Computed values

With r2SCAN, we obtain for Sr4Pd8Bi3Sb (Fmm2) ((010) in-plane biaxial strain of -3%) a lattice constant a of 9.239 Å, a lattice constant b of 14.79 Å, a lattice constant c of 11.08 Å, a density of 8.559 g/cm³, a mean distance to the nearest neighbour of 2.804 Å and a shortest distance from Sb to its first shell of neighbours of 2.696 Å. Calculations on BaSr2Hg4 (Immm) with r2SCAN yield a lattice constant a of 4.313 Å, a lattice constant b of 5.033 Å, a lattice constant c of 21.32 Å, a density of 8.003 g/cm³, a mean distance to the nearest neighbour of 3.172 Å and a shortest distance from Ba to its first shell of neighbours of 3.621 Å. With r2SCAN, we obtain for V3Co7 (C2/m) ((100) in-plane biaxial strain of +0.5%) a lattice constant a of 12.71 Å, a lattice constant b of 3.515 Å, a lattice constant c of 4.966 Å, a density of 8.694 g/cm³, a mean distance to the nearest neighbour of 2.421 Å and a shortest distance from V to its first shell of neighbours of 2.387 Å. Calculations on S (P3221) (at 1 GPa) with HSE06+D3 yield a lattice constant a of 7.601 Å, a lattice constant c of 4.307 Å, a density of 2.223 g/cm³, a mean distance to the nearest neighbour of 2.038 Å, a shortest distance from S to its first shell of neighbours of 2.036 Å and a longest distance from S to its first shell of neighbours of 2.043 Å. Experimentally, S (S8 molecular solid, Fddd) at ambient pressure has a density of 2.07 g/cm³ (298 K).